DFT results

| compound | symmetry | system | theory | remark | result |
|---|---|---|---|---|---|
| WPd2Ag | P4/mmm | - | DFT-HSE06 | - | formation enthalpy -0.05 eV atom⁻¹ |
| La<sub>2</sub>Pd<sub>5</sub>Zn<sub>2</sub> | #123 | neutral native Zn interstitial, supercell size: 36 atoms | SOGGA | - | D(E) averaged from about 0.4 eV below to about 0.4 eV above E<sub>F</sub> 0.414 states/eV per atom |
| Nb4Pd5 | I4/mmm | neutral Pd-on-Nb antisite, 27-atom cell | DFT-HSE06 | - | D(E) averaged from about 0.4 eV below to about 0.4 eV above E<sub>F</sub> 0.587 states/eV per atom |
| Bi<sub>4</sub>Sb<sub>2</sub>Se<sub>3</sub>Te<sub>6</sub> | #156 | neutral missing Bi atom (site 1 of 4), 45-atom simulation cell, with respect to the elemental phases | DFT-r2SCAN | doubtful: it includes the strain energy of another functional's geometry | formation energy 2.79 eV |
| YHfP2 | - | (11-20) film, about 8 Å thick (on the ordered crystal's own axes), with Lu for the outermost Y | HSE12s | - | work function Φ 3.79 eV |
| Cu<sub>3</sub>Ag<sub>3</sub>O<sub>2</sub> | #1 | - | BEEF-vdW | - | D(E) averaged from about 0.4 eV below to about 0.4 eV above E<sub>F</sub> 0.316 states/eV per atom; mixing energy relative to Ag<sub>3</sub>O and Cu<sub>3</sub>O in the P-31m structure 18.61 meV atom⁻¹ |
| MoNi<sub>5</sub> | #65 | - | PET-OMat-S (machine-learned potential) | without LO-TO splitting | ω<sub>max</sub>(Γ) 266 cm^-1 |
| Zr<sub>3</sub>Se<sub>4</sub>Te<sub>2</sub> | - | S dopant on a Te site in a sheet, with 10% sulfur | DFT-HSE06 | - | theoretical maximum gap around the Fermi energy 0.608 eV; theoretical energy gap between occupied and unoccupied states 0.608 eV |
| CrCoNiPt | #47 | - | DFT-r2SCAN | doubtful | mean atomic volume 12.4 Å3/atom |
| Zn8S2TeSe5 | Pm | - | DFT-PBEsol | - | mean separation ⟨d⟩ between tellurium and its 4 closest neighbors 2.560 angstrom; mean separation ⟨d⟩ between selenium and its 4 closest neighbors 2.438 angstrom |
| ytterbium hexaboride | #221 | (110) surface, slab thickness = 5.8 Å | DFT-r2SCAN | - | mean nearest-neighbour distance 1.826 angstrom; geometric slab thickness excluding atomic radii 4.630 angstrom; min. internuclear distance 1.624 angstrom |
| hexagonal iron monogermanide | - | Re dopant on a Ge site (site 2 of 2), substituted fraction x = 1/18 | DFT-PBEsol | - | substitutional energy 2.06 eV |
| LaSc<sub>3</sub>Al<sub>8</sub> | #8 | neutral missing Sc atom (next to 12 Al and 4 Sc), 36-atom simulation cell, with respect to the elemental phases | r²SCAN+SOC | doubtful: it includes the strain energy of another functional's geometry | formation energy 2.63 eV |
| Mg<sub>3</sub>Y<sub>3</sub>Ir<sub>2</sub>Zn | #157 | Ta dopant on an Y site, substituted fraction x = 1/9 | DFT (LDA) | - | D(E) averaged from about 0.4 eV below to about 0.4 eV above E<sub>F</sub> 0.668 states/eV per atom |
| ZnBi<sub>2</sub>F<sub>12</sub> | - | O dopant on a F site (site 2 of 6) in a sheet, with 2.78% oxygen | DFT-r2SCAN | - | theoretical energy gap between occupied and unoccupied states 2.044 eV |
| Ni<sub>4</sub>Al | - | thin (001)-oriented layer, thickness ≈ 7 Å, Ga substituted for the outermost Al | DFT-r2SCAN | doubtful: the cells may be in different spin or electronic states, so their differences needn't come from the stated change | work function Φ 4.78 eV |